DFT results

Q: What does HSE06 hybrid DFT give for a regular Si-O bond near the o-Hf₀.₅Zr₀.₅O₂(100)/a-SiO₂ interface (0.6 Å into the amorphous SiO2 from interface 1, total charge 0, reaction: among the atoms of Si-O + NH3, a step that breaks Hf-O, Hf-O and N-H and forms Hf-O and O-H) (remark: one path at one site in one model; a more direct path may be much lower; not checked against measurements)?
A: The ETS − E(site⁰) − E(NH₃, gas) is 1.33 eV.